Compound  Case  Functional  Remark  Reaction energy for uptake of the ligand [eV]
β-ZrF4(100) + 1 ZrF4 unit  reaction Zr* + F* + Zn(C2H5)2(g) → Zr(C2H5)* + ZnF(C2H5)(g) at the added Zr atom (originally bonded to 6 F), 1.54 nm² slab cell  rev-vdW-DF2//r2SCAN+rVV10  not checked against measurements  0.80
clean monoclinic ZrO2(-111) surface  reaction Zr(tfac)2* + Htfac(g) → Zr(tfac)3* + H* (on O) (tfac = trifluoroacetylacetonate) at a top Zr atom (originally bonded to 6 O), 1.33 nm² slab cell  ωB97M-V//r2SCAN+rVV10  not checked against measurements; a state may be metastable; crowded by its periodic images; the last uptake includes an O atom's return to its site  -0.42
fluorinated (111) surface of cubic bixbyite In2O3, 3.4 F atoms/nm²  reaction InBr* + F* + SiBr4(g) → InBr2* + SiFBr3(g) at a top In atom (originally bonded to 3 O and 3 F), 1.78 nm² slab cell  ωB97M-V//r2SCAN+rVV10  not checked against measurements; a state may be metastable  -1.02
F-terminated α-Al2O3(0001) (15.3 F/nm²)  reaction Al(OCH3)2* + F* + Si(CH3)3(OCH3)(g) → Al(OCH3)3* + SiF(CH3)3(g) at a top Al atom (originally bonded to 3 O and 3 F), 1.37 nm² slab cell  RPBE//r2SCAN+rVV10  not checked against measurements; a state may be metastable  0.36